Computed values

hexagonal Ni2InGaO5 (P63/mmc) by PBE+U => energy of formation -1.45 eV per atom
trigonal Hg6Se5Te (P3m1) by r2SCAN => energy of formation -0.23 eV per atom
orthorhombic BaCa2Sb2 (Cmc21) by PBEsol => energy of formation -1.04 eV per atom
wurtzite ZnTe (P63mc) by AM05 => energy of formation -0.41 eV per atom [expt.: ZnTe (zincblende (B3), F-43m): formation enthalpy -120 kJ/mol (298 K)]
Cd4S3Se (P3m1) by PBE => energy of formation -0.65 eV per atom
rhombohedral GaAlPSb (R3m) by PW91 => energy of formation -0.32 eV per atom
rhombohedral Sc2Al2C2Ge (R3m) by SevenNet-0 (machine-learned potential) => energy of formation -0.12 eV per atom
GeSi3 (C2) by r2SCAN => energy of formation 0.19 eV per atom
monoclinic FePtPdNi (P2/m) by r2SCAN+rVV10 (remark: doubtful: it includes the strain energy of another functional's geometry) => energy of formation -0.16 eV per atom
VMoI6 (P-31m) by rVV10 => energy of formation -0.70 eV per atom
tetragonal Pb2ZrNbO6 (P4mm) by LAK (remark: doubtful: it includes the strain energy of another functional's geometry) => energy of formation -2.53 eV per atom
monoclinic MgZn3O4 (Cc) by PBEsol => energy of formation -1.80 eV per atom